First-principles data

When BaYAgTe3 (Cmcm, orthorhombic) is calculated with hybrid DFT (HSE06), the theoretical band gap is 1.25 eV.
We ran hybrid DFT (HSE06) on Sn2TiS2Se4 (P-3m1, trigonal) and found that its theoretical band gap is 0.86 eV.
We ran DFT (r2SCAN) on Pb2LaTaO6 (C2/m, monoclinic) and found that its orientationally averaged effective hole mass (harmonic average) is 0.881 m0.
We ran DFT (PBEsol) on MnPtCo2 (P4/mmm, tetragonal) and found that its density ρ is 13.16 g/cm^3, its average nearest-neighbor distance is 2.536 Å, its cell length a is 3.610 Å, its unit-cell parameter c is 3.562 Å and its average nearest-neighbor distance at the 12-coordinate Co site is 2.541 Å.